Computed values

crystal & space group & theory & result & observed \\
\hline
CaHg2Cl6 & C2/m & HSE06 & calculated least direct gap 4.10 eV & - \\
cinnabar-type HgSe & P3221 & HSE06 & calculated least direct gap 1.49 eV; calculated band gap with spin-orbit coupling 1.40 eV & HgSe (F-43m): band gap = 0.0 eV (zero-gap material) \\
Bi2MgGeO6 & R3, no. 146 & r2SCAN & calculated least direct gap 3.70 eV & - \\
ReTc5Sn2As12 & Fmm2 & HSE06 & calculated least direct gap 1.24 eV; calculated band gap with spin-orbit coupling 1.10 eV & - \\
LuGeF7 & P63/m, no. 176 & HSE06 & calculated least direct gap 8.27 eV & - \\
CuGa3As2Se2 & P-4m2 & HSE06 & calculated least direct gap 0.94 eV; density 5.34 g/cm³; energy above competing phases 10 meV/atom & - \\
Li2VO2 & P-3m1 & r2SCAN & calculated least direct gap 2.54 eV & - \\
SbF3 & Imm2, no. 44 & r2SCAN+D3 & calculated least direct gap 5.87 eV & - \\